Computed values

When triclinic ordered SbTeSe₀.₇₅S₀.₂₅ in P1 is calculated with PET-OMAD-S+D3(BJ) (machine-learned potential), the volume per atom is 26.2 A^3/atom.
When hexagonal Co6 Fe1 Mn1 Ni6 in P-6 is calculated with r2SCAN, the volume per atom is 10.8 A^3/atom.
We ran r2SCAN on triclinic ordered BaSb₀.₅As₁.₅P in P1 and found that its volume per atom is 28.6 A^3/atom.
We ran N12 on tetragonal Ag1 Cu1 Pd1 Ta1 in P4/nmm and found that its volume per atom is 15.1 A^3/atom.
When Ti4CrN5 in I4/mmm is calculated with PBEsol (remark: not the ground state), the volume per atom is 9.1 A^3/atom.
When La6NO5 in C2/m is calculated with PBEsol, the volume per atom is 16.8 A^3/atom.
When orthorhombic Ge1 O1 in Imm2 is calculated with rVV10, the volume per atom is 19.8 A^3/atom.
When monoclinic I1 Mg1 Sb1 Se2 in C2/m is calculated with PBEsol, the volume per atom is 26.9 A^3/atom.